DFT results

crystal; symmetry; case; method; remark; result
Y3Rh3In2; P63/mcm; -; BLYP; -; electronic DOS in a window of about ±0.4 eV centered on the Fermi energy 0.660 states/eV per atom
(100)-oriented BaAg2Al2 surface; P4/nmm; slab thickness = 4.6 Å; DFT-HSE06; -; work function Φ 2.98 eV
(001)-oriented Mn3P surface; Cmcm; slab thickness = 6.9 Å; PET-OMat-S (machine-learned potential); not the ground state; surface energy 2.17 J/m^2
CaLa2O4; Fd-3m; N substituting for O, 1 in 32; DFT-PBEsol; -; substitutional energy 5.62 eV
Pt2S2SeTe; Cm; neutral Se-on-Te antisite (site 2 of 2), 36-atom cell, from the pure elements; PET-OMat-S (machine-learned potential); doubtful: it includes the strain energy of another functional's geometry; ΔE_f -0.18 eV
SnVPtS6; Cm; -; r²SCAN+D3(BJ); -; "crystallographic density D_x 5.141 g/cm3; average nearest-neighbor distance 2.388 Å; unit-cell parameter a 11.65 Å; unit-cell parameter b 3.517 Å; lattice constant c 9.829 Å; conventional unit-cell parameter β 116.6 °"
(10-10)-oriented ScS surface; P63/mmc; slab thickness = 9.2 Å; PET-OMat-S (machine-learned potential); -; surface energy 0.78 J/m^2
LaIr4Ge6; -; (001) thin film, thickness: approx. 9 Å, indexing: ordered cell; DFT-HSE06; doubtful: this k-mesh is coarse for a metal; work function Φ 4.80 eV
In2Al2BAs5; R3m; (11-20) surface, 8.0 Å film; r²SCAN+D3(BJ)-ATM; -; electron affinity 3.97 eV
ordered Rb0.5Na0.5CdBi; P4mm; -; DFT-PBEsol; -; "elastic stiffness c44 4.52 GPa; Poisson's ratio (Voigt–Reuss–Hill average) 0.315; polycrystalline longitudinal sound velocity 2.058 km/s; polycrystalline transverse sound velocity 1.069 km/s; elastic Debye temperature θ_D 110.9 K"
(110)-oriented BaCu4P2 surface; C2/m; slab thickness = 11.4 Å; HSEsol+SOC; -; work function Φ 4.67 eV
Sr3AlO; Pm-3m; -; PBEsol+D3; -; electronic DOS in a window of about ±0.4 eV centered on the Fermi energy 0.708 states/eV per atom
Mo2SSe2Te; -; sheet; HISS; -; "calculated largest spacing between adjacent energy levels near the Fermi level 1.840 eV; calculated HOMO-LUMO gap 1.840 eV"
B2 NiMn; Pm-3m; In substituting for Ni, 1 in 16; r²SCAN+rVV10; doubtful; cell spin magnetic moment 76.17 Bohr magnetons
Ca2MgAu4Ga3; P-4m2; neutral gold vacancy (V_{Au}) (site 3 of 3), 30-site supercell; DFT (LDA); -; electronic DOS in a window of about ±0.4 eV centered on the Fermi energy 0.447 states/eV per atom
(100)-oriented CaAu2GaGe surface; P4/nmm; slab thickness = 4.3 Å; DFT-PBEsol; -; calculated E_g 0.00 eV
Ba2Sr3Pd; Immm; -; SevenNet-0 (machine-learned potential); without LO-TO splitting; top zone-centre optical mode 119 cm⁻¹
(11-20)-oriented ordered InP0.75Sb0.25 surface; R3m; slab thickness = 8.5 Å; SCAN+rVV10; -; valence band maximum below the vacuum level 5.18 eV
LaIr4Zn8; C2/m; In substituting for Zn (next to 4 Ir and 6 Zn), 1 in 16; PET-MAD-S 1.6 (machine-learned potential); -; substitutional energy 0.43 eV
Sc3SiC; Pm-3m; Ge substituting for Si, 1 in 8; DFT-HSE06; -; electronic DOS in a window of about ±0.4 eV centered on the Fermi energy 0.369 states/eV per atom
VSe; Cmcm; Au substituting for V, 1 in 16; DFT-r2SCAN; doubtful: the moment doesn't fit the electron count, so bands are partly filled on this k-mesh; "cell spin magnetic moment 3.293 Bohr magnetons; highest spin moment of any atom 2.539 Bohr magnetons"
La2Pd4GeAs3; C222; P substituting for As (5-fold site), 1 in 9; DFT-PBEsol; -; electronic DOS in a window of about ±0.4 eV centered on the Fermi energy 0.425 states/eV per atom
Ba2AgZn4Ge3; P-4m2; neutral Zn vacancy (site 1 of 3), 40-atom cell, from the pure elements; DFT-PBEsol; -; ΔE_f 1.05 eV
TaSe2H; R3m; sheet, 2 layers; HSE06+D3; -; calculated E_g 2.70 eV
In4Al3P2As5; P1; Sn substituting for As (site 2 of 5), 1 in 10; DFT-HSE06; doubtful: it includes the strain energy of another functional's geometry; substitutional energy 2.09 eV
CoAg2Cu; Pmm2; Mn substituting for Cu, 25% Mn; HSEsol; doubtful: the cells may be in different spin or electronic states, so their differences needn't come from the stated change; "electronic DOS in a window of about ±0.4 eV centered on the Fermi energy 0.272 states/eV per atom; spin polarisation near the Fermi level -12.00 %; cell spin magnetic moment 12.46 Bohr magnetons"
Rb2SeCl6; Fm-3m; neutral antisite chlorine on the selenium sublattice (Cl_{Se}), 36-site supercell; r²SCAN+rVV10; -; "cell spin magnetic moment 1 Bohr magnetons; highest spin moment of any atom 0.362 Bohr magnetons"
(010)-oriented TlHClBr surface; Cm; slab thickness = 15.0 Å; DFT-HSE06; doubtful: it includes the strain energy of another functional's geometry; surface energy 0.05 J/m^2
ordered Ge0.125Si0.875; Pmn21; neutral silicon vacancy (V_{Si}) (site 6 of 7), Si-rich limit, 32-atom supercell; vdW-DF2; doubtful: it includes the strain energy of another functional's geometry; ΔE_f 2.57 eV
Nb2W; I4/mmm; (001) surface, 9.7 Å film; DFT (LDA); doubtful: it includes the strain energy of another functional's geometry; surface energy 2.96 J/m^2
MnAl; Pm-3m; platinum dopant on a manganese site (Pt_{Mn}), 25% Pt-doped; DFT-PBEsol; -; "electronic DOS in a window of about ±0.4 eV centered on the Fermi energy 0.756 states/eV per atom; spin polarisation near the Fermi level -63.93 %; cell spin magnetic moment 4.591 Bohr magnetons; highest spin moment of any atom 1.592 Bohr magnetons"
Ge2Bi2Se5; Cm; -; DFT-PBEsol; doubtful: the gap is so narrow that the bands may be inverted; direction-averaged hole mass m_h (harmonic mean) 0.216 m_e